Simulation summary

When the NaMnCl3 (0001) surface [R-3, rhombohedral] (film thickness 12.3 Å) is calculated with LDA, the net magnetic moment is 1.00 μB/atom.
When the (11-20) surface of Pd2NiAu [R-3m] (6.9 Å film) is calculated with r²SCAN+rVV10, the net magnetic moment is 0.39 μB/atom.
We ran PBEsol on the Ti3Ni2 (101) surface [P4/mmm, tetragonal] (film thickness 8.7 Å) and found that its net magnetic moment is 0.15 μB/atom.
When Fe2Co3Pd3 [P3m1, trigonal] is calculated with r2SCAN, the net magnetic moment is 1.59 μB/atom.